Q: What does r2SCAN give for the actinium neptunium oxide Ac₆NpO₁₂ (space group R3̄)?
A: The mean free path above which phonons carry half of the heat at room temperature (Boltzmann transport, r²SCAN) is 53.5 nm, the 4-phonon to total scattering rate ratio for heat-carrying modes (phonon BTE, r2SCAN, 300 K) is 4.6 % and the bulk-normalised phonon thermal conductivity κph/κph,bulk at grain size d = 50 nm and T = 300 K (r2SCAN) is 51.3 %.

Q: What does r2SCAN give for the manganese zirconium selenide MnZr₂Se₄ (space group C2/m)?
A: The mean free path above which phonons carry half of the heat at room temperature (Boltzmann transport, r²SCAN) is 25.4 nm and the four-phonon contribution to the total scattering rate of heat-carrying phonons at room temperature (r2SCAN) is 6.17 %.

Task: estimate the r2SCAN result for alpha-F₄Zr.
Answer: mean free path above which phonons carry half of the heat at room temperature (Boltzmann transport, r²SCAN) 22.2 nm, isotropic average of the lattice thermal conductivity tensor at room temperature without isotopic disorder (phonon Boltzmann equation, r2SCAN meta-GGA) 4.64 W/(m K) and 4-phonon to total scattering rate ratio for heat-carrying modes (phonon BTE, r2SCAN, 300 K) 6.3 %

Q: What does r2SCAN give for the europium aluminum sulfide EuAl₂S₄ (space group Cccm)?
A: The mean free path above which phonons carry half of the heat at room temperature (Boltzmann transport, r²SCAN) is 16.2 nm and the 4-phonon to total scattering rate ratio for heat-carrying modes (phonon BTE, r2SCAN, 300 K) is 8.0 %.

Task: estimate the r2SCAN result for the scandium iridium oxide Sc₆IrO₁₂ (space group R3̄).
Answer: mean free path above which phonons carry half of the heat at room temperature (Boltzmann transport, r²SCAN) 51.8 nm and 4-phonon to total scattering rate ratio for heat-carrying modes (phonon BTE, r2SCAN, 300 K) 15.5 %

Q: What does r2SCAN+rVV10 give for As₃In₅Se₃ (space group Pmm2)?
A: The mean free path above which phonons carry half of the heat at room temperature (Boltzmann transport, r²SCAN) is 36.7 nm, the isotropic average of the lattice thermal conductivity tensor at room temperature without isotopic disorder (phonon Boltzmann equation, r2SCAN meta-GGA) is 3.28 W/(m K), the 4-phonon to total scattering rate ratio for heat-carrying modes (phonon BTE, r2SCAN, 300 K) is 33.0 % and the κL enhancement of the isotopically pure crystal over natural abundance at room temperature in r2SCAN with van der Waals interactions is 0.83 %.

Task: estimate the r2SCAN result for ordered Mg₀.₈₇₅Hg₀.₀₆₂₅Zn₀.₀₆₂₅O (space group P4/mmm).
Answer: mean free path above which phonons carry half of the heat at room temperature (Boltzmann transport, r²SCAN) 23.8 nm, isotropic average of the lattice thermal conductivity tensor at room temperature without isotopic disorder (phonon Boltzmann equation, r2SCAN meta-GGA) 7.70 W/(m K) and 4-phonon to total scattering rate ratio for heat-carrying modes (phonon BTE, r2SCAN, 300 K) 6.6 %

Task: estimate the r2SCAN+rVV10 result for the bismuth telluride Bi₁₀Te₃ (space group R3̄m).
Answer: mean free path above which phonons carry half of the heat at room temperature (Boltzmann transport, r²SCAN) 17.2 nm and 4-phonon to total scattering rate ratio for heat-carrying modes (phonon BTE, r2SCAN, 300 K) 26.6 %

Q: What does r2SCAN give for the silver telluride AgTe₂ (space group Pa3̄)?
A: The mean free path above which phonons carry half of the heat at room temperature (Boltzmann transport, r²SCAN) is 8.7 nm, the 4-phonon to total scattering rate ratio for heat-carrying modes (phonon BTE, r2SCAN, 300 K) is 11.0 % and the lattice thermal conductivity enhancement on isotopic purification at room temperature (r2SCAN) is 0.2 %.

Q: What does r2SCAN+rVV10 give for Ba₂GeSe (space group Cmcm)?
A: The mean free path above which phonons carry half of the heat at room temperature (Boltzmann transport, r²SCAN) is 27.6 nm, the 4-phonon to total scattering rate ratio for heat-carrying modes (phonon BTE, r2SCAN, 300 K) is 9.1 % and the κL enhancement of the isotopically pure crystal over natural abundance at room temperature in r2SCAN with van der Waals interactions is 1.27 %.

Q: What does r2SCAN give for the palladium tin fluoride PdSnF₆ (space group R3̄)?
A: The mean free path above which phonons carry half of the heat at room temperature (Boltzmann transport, r²SCAN) is 21.9 nm and the 4-phonon to total scattering rate ratio for heat-carrying modes (phonon BTE, r2SCAN, 300 K) is 18.9 %.

Task: estimate the r2SCAN result for the mercury beryllium selenide HgBe₂Se₃ (space group Cc).
Answer: mean free path above which phonons carry half of the heat at room temperature (Boltzmann transport, r²SCAN) 150.8 nm, isotropic average of the lattice thermal conductivity tensor at room temperature without isotopic disorder (phonon Boltzmann equation, r2SCAN meta-GGA) 3.20 W/(m K) and 4-phonon to total scattering rate ratio for heat-carrying modes (phonon BTE, r2SCAN, 300 K) 16.3 %